crystal, symmetry, system, functional, result, experimental value
CuCo3O7, P-1, "gap: HSE06, wavelength: 365, period: 100, width: 30, height: 150", "Meep, on r²SCAN", wire grid polarizer contrast ratio at 365 nm 23.1 dB; wire-grid transmittance T at λ = 365 nm 66 %, -
Au4BaK, P6/mmm, -, DFT (r2SCAN), E_f -0.56 eV atom⁻¹, -
NiCs2As2, Cmcm, -, DFT (r2SCAN), mass density 4.87 g/cm^3; cohesive energy E_c 2.90 eV atom⁻¹, -
ZrNb2WO20As4, P4, -, DFT (r2SCAN), cell volume per atom 12.7 Å³/atom, -
AgCu3, P4/nmm, -, "r²SCAN, at 300 K with vibrations", r2SCAN volume at 300 K including vibrational effects 13.15 Å³/atom, -
AlGePN4, I2_12_12_1, -, DFT (r2SCAN), shear modulus 124 GPa; Young's modulus E 316 GPa, -
Li3Nb4Ru3RhSn4, P-43m, "temperature: 300, mass of: Sn, mass: 72.6", "Boltzmann equation in PET-MAD, on a structure that the potential relaxed and DFT didn't, with Sn's mass set to 72.6", "mean phonon thermal conductivity at 300 K from ML-potential Boltzmann transport with mass substitution on one element 6.37 W/mK; largest principal value of the MLIP-BTE lattice thermal conductivity tensor at 300 K after mass substitution on one element 6.37 W/mK; lattice thermal conductivity along the least conductive direction at 300 K (BTE, machine-learned potential, atomic mass of one element changed) 6.37 W/mK; κ_L,max/κ_L,min at 300 K with the mass of one element altered (MLIP, BTE) 1.00; average isotopically pure lattice thermal conductivity at 300 K (BTE, machine-learning potential, atomic mass of one element changed) 6.49 W/mK; MLIP-BTE average phonon linewidth normalized by frequency at 300 K with mass substitution on one element 0.83 %", -
WHf2Te2, I4/mmm, -, optB88-vdW, mass density 11.17 g/cm^3; energy relative to competing phases 141 meV atom⁻¹; N(E_F) 0.54 per eV per atom, -
Bi5Y6Te7, Pmm2, -, "r²SCAN+rVV10, from the Fermi surface", average Drude plasma frequency 4.84 eV, -
Mn4KAs3, P4/mmm, "double counting: fixed, bands: r2scan, kelvin: 600", "r²SCAN+DMFT at 600 K with a fixed double counting, paramagnetic, with an assumed rate for phonons", electrical resistivity at 600 K from dynamical mean-field theory 825 uOhm cm; Seebeck coefficient S of the paramagnetic phase at T = 600 K from DMFT 0.0 μV/K, -
TiPbBa2O6, Pmc2_1, (010) surface plane, DFT (r2SCAN), ionization potential 6.32 eV, -
β-HgS, F-43m, -, r²SCAN+rVV10, mass density 7.54 g/cm^3; energy relative to competing phases 42 meV atom⁻¹; cohesive energy E_c 2.11 eV atom⁻¹; N(E_F) 0.00 per eV per atom, "density 7.711 g/cm³ (metacinnabar, 298 K, X-ray cell volume), cohesive energy 95 kcal/mol (four-coordinate structure)"
SnTl2Te5, I4/mcm, -, r²SCAN+rVV10, mass density 7.25 g/cm^3; energy relative to competing phases -1 meV atom⁻¹; cohesive energy E_c 2.82 eV atom⁻¹, "density 7.4 g/cm³ (tetragonal, X-ray density)"
RuBa4O6, R-3c, -, DFT (r2SCAN), mass density 6.47 g/cm^3; energy relative to competing phases 2 meV atom⁻¹; cohesive energy E_c 5.33 eV atom⁻¹, -
Sb4O2TeSeS2, Cm, -, HSE06+D3, E_f -0.57 eV atom⁻¹, -
SnBa, Cmcm, (010) surface plane, DFT (r2SCAN), surface formation energy 0.30 J/m², -
TaAsP, C2/m, -, DFT (r2SCAN), cell volume per atom 16.9 Å³/atom, -
WSc6O12, R-3, temperature: 300, "Boltzmann equation in PET-MAD, on a structure that the potential relaxed and DFT didn't", "average lattice thermal conductivity at 300 K from the Boltzmann transport equation with a machine-learned potential 2.51 W/mK; highest principal lattice thermal conductivity at 300 K from the Peierls–Boltzmann equation with a machine-learned force field 2.53 W/mK; MLIP-BTE phonon thermal conductivity at 300 K, minimised over all directions 2.51 W/mK; ratio of maximum to minimum directional lattice thermal conductivity at 300 K from the Boltzmann transport equation with a machine learning interatomic potential 1.01; κ_L,avg (300 K, isotopically pure, BTE, MLIP) 2.51 W/mK; average phonon linewidth as a percentage of frequency at 300 K from a BTE calculation with a machine learning potential (MLP) 3.54 %", -
Nb3Ba4O10, I4/mmm, -, DFT (r2SCAN), incompressibility 149 GPa, -
Al4Ag6SrGe2O12, C2/m, -, DFT (r2SCAN), shear modulus 63 GPa; Young's modulus E 162 GPa, -
NH4Zn4RhZr3F24, P1, -, r²SCAN+rVV10, shear modulus 26 GPa; Young's modulus E 58 GPa, -
Ir3Pa3Sb4, I-43d, -, DFT (r2SCAN), cell volume per atom 22.4 Å³/atom, -
Ti2ZrB6, P6/mmm, -, DFT (r2SCAN), cell volume per atom 9.2 Å³/atom, -
InTeBr, P3m1, -, r²SCAN+rVV10, calculated band gap 1.94 eV, -